Calculated properties

compound; space group; theory; average volume per atom [A^3/atom]
In1 N3 Sc1 Y1; P4/nmm; PBEsol; 12.8